Computed values

r²SCAN gives Mo2W2PdPt7 [Pmm2] a density of states within about 0.4 eV of the Fermi energy of 0.539 states/eV per atom and an E_mix (ref. MoWPt4 and MoWPd4, both Pmmn) of -5.879 meV per atom.
r²SCAN gives a neutral missing Ta atom in Ta2RuCo3 [P6_3/mmc] (36-atom supercell) a density of states within about 0.4 eV of the Fermi energy of 1.065 states/eV per atom, a degree of spin polarisation around EF of -20.47 %, a total spin magnetic moment of the cell of 24.87 Bohr magnetons and a maximum spin magnetic moment on a single atom of 1.579 Bohr magnetons.
WC predicts that a Pd-on-Pt substitution (site 2 of 2) in Pt2Al [Pnma] (12.5% Pd substitution) has a density of states within about 0.4 eV of the Fermi energy of 0.360 states/eV per atom.
HISS predicts that a Pd-on-Ir substitution in IrAl3 [P6_3/mmc] (12.5% Pd substitution) has a density of states within about 0.4 eV of the Fermi energy of 0.173 states/eV per atom.
HSE06 predicts that a neutral Nb-on-Al antisite (site 1 of 4) in NbMoCoAl9 [P312] (36-atom cell) has a density of states within about 0.4 eV of the Fermi energy of 0.311 states/eV per atom, a degree of spin polarisation around EF of 7.90 % and a maximum spin magnetic moment on a single atom of 2.049 Bohr magnetons.
AM05 gives MnMo5Ru2C4N4 [P-3m1] (far pair) a density of states within about 0.4 eV of the Fermi energy of 0.589 states/eV per atom.
PBEsol predicts that Mn2Pd9Ag [P4/mmm] has a density of states within about 0.4 eV of the Fermi energy of 0.981 states/eV per atom, a degree of spin polarisation around EF of 5.28 % and a maximum spin magnetic moment on a single atom of 3.936 Bohr magnetons.
BEEF-vdW predicts that a Pt-on-Al substitution in Mo3Al2C [P4_132] (12.5% Pt substitution) (remark: doubtful: the cells may differ in a second way, such as a distortion that only some of them made, so their differences needn't come from the stated change) has a density of states within about 0.4 eV of the Fermi energy of 0.630 states/eV per atom.